GGA-PBE predicts that orthorhombic bismuth antimonate (Cmmm) (pressurized to 12 GPa) has a lowest zone-center optical phonon frequency (negative if imaginary) of -78.36 cm-1. LDA predicts that orthorhombic InGa2AlSb4 (Pmm2) (-2.4% (001) biaxial strain, out-of-plane dimension fixed) has a strain-induced change in total energy of 13.64 meV/atom and an average in-plane stress (σxx + σyy)/2 (tensile > 0) of -3.243 GPa. GGA-PBEsol predicts that orthorhombic Ni2CuSn (Ama2) has an a-axis lattice constant of 4.237 Å, a unit-cell edge length b of 9.222 Å, a unit-cell parameter c of 5.252 Å, a calculated density of 9.699 g/cm³, an average distance from each atom to its closest neighbor of 2.531 Å and a shortest Cu–X distance (X in the first shell) of 2.502 Å. PBE0@PBE gives trigonal MgCdSSe (P3m1) (under uniaxial strain of +3.6% in the [11-20] direction) a theoretical lowest direct bandgap of 3.241 eV. PET-OMat-S+D3(BJ) (machine-learned potential) gives SnGe3O8 (C2/m) (-1% uniaxial strain along [001]) a strain-induced change in total energy of 0.553 meV/atom and a longitudinal stress in uniaxial tension (+) or compression (−) of -1.506 GPa. r2SCAN+D3(BJ) gives orthorhombic Zn2Cd4SeTe5 (Pmm2) ((010) plane strained biaxially by +2.4%) a theoretical lowest direct bandgap of 0.869 eV. LDA gives SnF2 (Fm-3m) (on the lattice of PbF2) a theoretical VBM–CBM gap of 3.14 eV. PBE+D3(BJ) predicts that 1T-hafnium(IV) selenide ((0001) plane strained biaxially by +0.5%) (remark: doubtful: the gap is so narrow that the bands may be inverted) has a hole effective mass (harmonic mean over directions) of 0.379 m_e.